{"formula": "orthorhombic Gd3Ru4Si12", "sg": "Cmce, No. 64", "xc": "r2SCAN", "shear modulus [GPa]": 103, "Young's modulus (Y) [GPa]": 253, "Poisson's coefficient ν": 0.23, "ρ [g/cm³]": 6.58, "K [GPa]": 154, "universal anisotropy factor AU": 0.04}
{"formula": "Sc3HfAu4", "sg": "R-3m", "xc": "r2SCAN", "shear modulus [GPa]": 37.8, "Young's modulus (Y) [GPa]": 103, "Poisson's coefficient ν": 0.36, "ρ [g/cm³]": 11.8, "K [GPa]": 118, "universal anisotropy factor AU": 0.79}
{"formula": "Mo3MnB4", "sg": "Pmm2", "xc": "r2SCAN", "shear modulus [GPa]": 202, "Young's modulus (Y) [GPa]": 491, "Poisson's coefficient ν": 0.22, "ρ [g/cm³]": 8.07, "K [GPa]": 290, "universal anisotropy factor AU": 0.07}
{"formula": "chalcopyrite BeGeAs2", "xc": "r2SCAN", "shear modulus [GPa]": 58.4, "Young's modulus (Y) [GPa]": 140, "Poisson's coefficient ν": 0.20, "ρ [g/cm³]": 4.86, "K [GPa]": 76.9, "universal anisotropy factor AU": 0.29}